crystal, symmetry, case, experiment, functional, remark, result
MnGeO₂, "Cmc2₁, #36", -, -, vdW-DF-C09, -, magnetic moment 0.00 μB per atom
PbFe4As10O22, P-1, -1% biaxial strain in the (001) plane, -, LDA, not the ground state, largest spin moment on one atom 4.135 μB
tetragonal CrB, -, under an applied pressure of 10 GPa, "CrB (orthorhombic, Bf type, Cmcm) at ambient pressure: band gap = 0 eV (metallic, no gap)", vdW-DF-cx, -, calculated band gap 0.00 eV
hexagonal Ge2Sb2Te5, P-3m1, +3% shear strain between [1-100] and [0001], -, r²SCAN+rVV10, "doubtful: the k-mesh, or the interpolation on it, may be too coarse", density of states within about 0.2 eV of the Fermi level 0.101 states/eV per atom
Cu₇PtAu, "Imm2, #44", -, -, r2SCAN, -, lattice constant a 2.723 Å; lattice constant b 7.902 Å; lattice constant c 10.64 Å; density 12.14 g/cm³; mean distance to the nearest neighbour 2.535 Å; shortest distance from Au to its first shell of neighbours 2.641 Å
Ru₂CuAl₆, "C2/c, #15", -1% strain applied along the [010] axis, -, OFR2, -, density of states within about 0.4 eV of the Fermi level 0.473 states/eV per atom
In₄PSb₃, "I4̄2m, #121", lattice parameters set to In₄AsSb₃ values, -, HSE06, -, calculated band gap 0.31 eV
C₅N₄, "R3c, #161", "+2.25% shear, axes [11̄00] and [112̄0]", -, DD-RSH-CAM, -, calculated smallest direct gap 10.29 eV
ZnAlSbSe, "R3m, #160", -, -, HLE17, -, hole mass (harmonic mean over directions) 0.254 m_e
PbCa₃O₄, "Pm3̄m, #221", -, -, SevenNet-l3i5 (machine-learned potential), -, lowest optical phonon at the zone centre (negative if imaginary) -108.5 cm⁻¹
SrRhO₆Br, "P312, #149", -, -, r2SCAN, doubtful, electron effective mass 1.95 electron masses
orthorhombic LiVPO₅, -, -, -, LDA, doubtful: it includes the strain energy of another functional's geometry, formation energy -2.61 eV per atom
brownmillerite Ba₂In₂O₅, -, (001) in-plane biaxial strain of -1%, -, r2SCAN, -, electron effective mass 0.28 electron masses
Ni₃Sn₄, "C2/m, #12", "+3% shear, axes [001] and [010]", -, r2SCAN, -, mean distance to the nearest neighbour 2.573 Å; shortest distance from Ni to its first shell of neighbours 2.534 Å; longest distance from Ni to its first shell of neighbours 2.745 Å
AlGaSSe2, P1, -, -, r2SCAN, -, formation energy -0.88 eV per atom
Ca₂HfS₄, "Pbam, #55", lattice parameters set to Sr₂HfS₄ values, -, mBEEF, -, electron effective mass 0.67 electron masses
Ca₃Cu₃Ga₆Sn₂Si, "C2, #5", under an applied pressure of 9 GPa, -, PET-OMat-S (machine-learned potential), -, volume 17.9 Å³ per atom
MoCo₃Si₅, "I4̄m2, #119", -, -, r2SCAN, -, density of states within about 0.2 eV of the Fermi level 0.290 states/eV per atom; shear modulus (Hill average) 90.85 GPa; Young's modulus (Hill average) 237.1 GPa; elastic constant C11 341.7 GPa; elastic constant C12 119.1 GPa; elastic constant C13 150.5 GPa
LuScTa₂O₈, "P2, #3", (100) in-plane biaxial strain of +0.75%, -, LAK, doubtful, electron effective mass 1.84 electron masses
Cs₂PtTeO₆, "P3̄m1, #164", -, -, PET-OMAD-S (machine-learned potential), without LO-TO splitting, highest zone-center phonon 683 cm⁻¹
LaMnSbO₆, "P312, #149", (0001) in-plane biaxial strain of +1%, -, HSE06, -, magnetic moment 0.33 μB per atom
C15 CaPd₂, "Fd3̄m, #227", -, -, PBEsol, without LO-TO splitting, highest zone-center phonon 258 cm⁻¹
V₅Ge, "Cmmm, #65", -, -, PET-OMat-S (machine-learned potential), -, shear modulus (Hill average) 57.06 GPa; Young's modulus (Hill average) 154.5 GPa; Poisson's ratio (Hill average) 0.354; longitudinal speed of sound in a polycrystal 6.147 km/s; transverse speed of sound in a polycrystal 2.921 km/s; elastic Debye temperature 410.4 K
MoFeIrGe, "F4̄3m, #216", -, -, PBEsol, not the ground state, elastic constant C12 195.0 GPa; elastic constant C44 88.28 GPa; largest spin moment on one atom 2.221 μB; Poisson's ratio (Hill average) 0.352; longitudinal speed of sound in a polycrystal 5.172 km/s; transverse speed of sound in a polycrystal 2.472 km/s
Ni5AuIn2, I4/mmm, on the lattice of CoNi5In2, -, r²SCAN-L, -, magnetic moment 0.08 μB per atom
Mo₃WO₁₂, "Cm, #8", (001) in-plane biaxial strain of +3%, -, r²SCAN+rVV10, doubtful, electron effective mass 1.39 electron masses
CuTi₂Sb₃, "P4̄m2, #115", "+3.6% shear, axes [100] and [001]", -, LDA, -, density of states within about 0.2 eV of the Fermi level 0.744 states/eV per atom; energy relative to the unstrained cell 4.013 meV/atom; shear stress 1.904 GPa
C₃₄H₅₄S₂, "P1̄, #2", -, -, HISS, doubtful, hole mass (harmonic mean over directions) 3.249 m_e
La₃Cu, "Pnma, #62", "(001) in-plane biaxial strain of +1.5%, no out-of-plane cell relaxation", -, PET-MAD-S 1.6 (machine-learned potential), -, "energy relative to the unstrained cell 2.397 meV/atom; mean in-plane stress, positive in tension 0.861 GPa"
SrBi₂S₄, "Cmcm, #63", -, -, r²SCAN+D3(BJ), doubtful, hole mass (harmonic mean over directions) 0.381 m_e
UPb2, Cmmm, -, -, PET-OMat-S (machine-learned potential), -, shear modulus (Hill average) 23.72 GPa; Young's modulus (Hill average) 61.79 GPa; Poisson's ratio (Hill average) 0.303; longitudinal speed of sound in a polycrystal 2.559 km/s; transverse speed of sound in a polycrystal 1.362 km/s; elastic Debye temperature 148.8 K
In2Ga3Al3Sb8, P3m1, -, -, PBEsol, -, formation energy -0.08 eV per atom